Q: What does PBE give for a (11-20)-oriented surface of trigonal PtSeTe (P3m1, No. 156) (slab thickness = 3.9 Å)?
A: The calculated bandgap energy is 0.49 eV.

Q: What does PBEsol give for a (1 0 0)-oriented surface of tetragonal thorium ruthenium germanide (ThRu2Ge2) (I4/mmm, No. 139) (slab thickness = 6.4 Å)?
A: The surface energy is 2.11 J/m2.

Task: estimate the PBEsol result for a neutral vacancy on the aluminum sublattice (VAl) (site 1 of 4) in monoclinic indium gallium aluminum nitride (InGa3Al4N8) (Pm, No. 6) (32-site supercell).
Answer: mean outward relaxation of the nearest neighbours around the defect 0.237 Å and largest displacement magnitude among host-lattice atoms 0.310 Å

Task: estimate the r2SCAN result for rhombohedral Cu3TaSeS3 (R3m, No. 160).
Answer: ⟨ε∞⟩ 6.026 and orientationally averaged refractive index in the long-wavelength limit 2.455

Q: What does r2SCAN give for cubic thorium scandium arsenide (ThSc3As4) (Pm-3m, No. 221)?
A: The N(E) within ~0.4 eV of EF is 0.261 states/eV per atom, the maximum zone-centre vibrational frequency of the computational cell is 247.2 1/cm and the mixing enthalpy with respect to Fm-3m ThAs and Fm-3m ScAs is 84.75 meV per atom.

Q: What does PW91 give for neutral antisite niobium on the tantalum sublattice (NbTa) in cubic tantalum niobium carbide (TaNb3C4) (Pm-3m, No. 221) (32-site supercell) (remark: doubtful: the k-mesh, or the interpolation on it, may be too coarse)?
A: The N(E) within ~0.4 eV of EF is 0.354 states/eV per atom.

Task: estimate the PBE result for gold substituting for platinum (AuPt) (next to 4 Fe, 4 Ni and 4 Pt) in orthorhombic Fe2Pt3PdNi2 intermetallic (Cmmm, No. 65) (8.33% Au doping).
Answer: N(E) within ~0.4 eV of EF 0.936 states/eV per atom, spin polarisation near the Fermi level -52.29 %, net μ_spin per cell 37.6 Bohr magnetons and largest local spin magnetic moment μ_spin 3.216 Bohr magnetons

Task: estimate the PBE+D3(BJ) result for rhombohedral BiSbTe3 (R3m, No. 160).
Answer: volume 32.3 Å3/atom